Calculated properties

Calculations on the (001) orthorhombic KCaAg8Au2 surface (Pmmm, #47) with DFT-PBEsol yield a surface energy of 0.68 J/m2.

With DFT (r2SCAN), we obtain for the (113) surface of Dy2Ni2PbSb (P-4m2) (no spin) a surface energy of 1.31 J/m2.

Experimentally, GaAs (zinc-blende, F-43m) has a surface energy of 0.86 J/m² ((110) face). With DFT (r2SCAN), we obtain for the (11-20) surface of wurtzite GaAs (P63mc) a surface energy of 0.63 J/m2.

Calculations on the (210) tetragonal Rh2B surface (P42/mnm, #136) with DFT (r2SCAN) (remark: perhaps lowered by a distortion) yield a surface energy of 1.87 J/m2.